First-principles data

At the PBEsol level, ordered Ga₀.₇₅Al₀.₂₅As (space group #160) (+1% axial strain in the [11̄00] direction) shows an average Poisson strain of -0.232 %.
According to PBE, Sc3InAlN5 (space group R3m) (+2% uniaxial strain along [1-100]) has an average Poisson strain of -0.447 %.
At the r2SCAN level, ordered Sn₀.₁₂₅Si₀.₈₇₅ (space group #156) (+2.4% axial strain in the [0001] direction) shows an average Poisson strain of -0.327 %.
At the PBE level, ScHf₃Al₁₂ (space group #99) (-2% axial strain in the [001] direction) shows an average Poisson strain of 0.383 %.
According to PBEsol, ScBiMn₂O₆ (space group #146) (+3.6% axial strain in the [0001] direction) has an average Poisson strain of -0.861 %.
At the PBE level, MgZnO2 (space group R-3m) (-1.2% uniaxial strain along [0001]) shows an average Poisson strain of 0.274 %.
According to PBE, TaNbN2 (space group P-6) (-4.5% uniaxial strain along [0001]) has an average Poisson strain of 0.951 %.
According to PBE, InGaN2 (space group P3m1) (-2.4% uniaxial strain along [1-100]) has an average Poisson strain of 0.648 %.
According to PBE, SnC₃ (space group #115) (-0.8% axial strain in the [001] direction) has an average Poisson strain of 0.219 %.
According to PBE, ordered ZnS₀.₆Se₀.₄ (space group #160) (+1% axial strain in the [11̄00] direction) has an average Poisson strain of -0.283 %.
According to LDA, Ta₆CN₂ (space group #149) (+2.4% axial strain in the [0001] direction) has an average Poisson strain of -0.683 %.
According to PBE+D3(BJ), BiSb₃SeTe₅ (space group #160) (-3% axial strain in the [11̄00] direction) has an average Poisson strain of 1.029 %.